r²SCAN+rVV10 predicts that CaRu2As2 (I4/mmm) has a magnetization M of 0.0 Bohr magnetons per atom.
r²SCAN+rVV10 gives strontium phosphinate (C2/c, No. 15) a magnetization M of 0.0 Bohr magnetons per atom.
r²SCAN+rVV10 gives B3 N3 Na2 S1 (P321, No. 150) a magnetization M of 0.0 Bohr magnetons per atom.
HSE06+D3 predicts that Al1 Ga1 Se2 (R3m, No. 160) has a magnetization M of 0.0 Bohr magnetons per atom.
r²SCAN predicts that Ca5 S8 Y2 (Immm, No. 71) has a magnetization M of 0.0 Bohr magnetons per atom.
r²SCAN gives rubidium auride (Fm-3m, No. 225) a magnetization M of 0.0 Bohr magnetons per atom.
GGA-PBE predicts that Pa1 Pt1 (Pm-3m, No. 221) has a magnetization M of 0.0 Bohr magnetons per atom.
r²SCAN gives Cu9 K2 S6 (C2, No. 5) a magnetization M of 0.0 Bohr magnetons per atom.
r²SCAN gives Ta5As4 (I4/m) a magnetization M of 0.0 Bohr magnetons per atom.
r²SCAN gives ThOsGe2 (Immm) a magnetization M of 0.0 Bohr magnetons per atom.
r²SCAN+rVV10 predicts that Ge1 Na1 Ni1 (P4/nmm, No. 129) has a magnetization M of 0.0 Bohr magnetons per atom.
r²SCAN gives cesium strontium trifluoride (R-3c, No. 167) a magnetization M of 0.0 Bohr magnetons per atom.
r²SCAN gives Ca3AsN (Pnma) a magnetization M of 0.0 Bohr magnetons per atom.
r²SCAN+rVV10 gives rock-salt yttrium monobismuthide (Fm-3m, No. 225) a magnetization M of 0.0 Bohr magnetons per atom.
r²SCAN+rVV10 gives C2 I1 P1 Sc4 (R3m, No. 160) a magnetization M of 0.0 Bohr magnetons per atom.
r²SCAN predicts that Ba4 Cd2 H2 Pd11 (C2/m, No. 12) has a magnetization M of 0.0 Bohr magnetons per atom.
r²SCAN gives indium orthoarsenate (Pnma, No. 62) a magnetization M of 0.0 Bohr magnetons per atom.
r²SCAN predicts that cubic Ba2BiTaO6 has a magnetization M of 0.0 Bohr magnetons per atom.
r²SCAN predicts that Ba2PdO3 (Immm) has a magnetization M of 0.0 Bohr magnetons per atom.
r²SCAN predicts that Ba2 Ge2 Mg1 (P4/mbm, No. 127) has a magnetization M of 0.1 Bohr magnetons per atom.
r²SCAN predicts that WRh2 (Cmcm) has a magnetization M of 0.0 Bohr magnetons per atom.
r²SCAN gives Ga1 Pt1 Y1 (Pnma, No. 62) a magnetization M of 0.0 Bohr magnetons per atom.
r²SCAN gives Gd1 Pb2 Pt7 (I4/mmm, No. 139) (remark: the magnetic order is undecided) a magnetization M of 0.0 Bohr magnetons per atom.
HSE06+D3 predicts that F18 Hg3 Pb1 Si2 (P-3, No. 147) has a magnetization M of 0.0 Bohr magnetons per atom.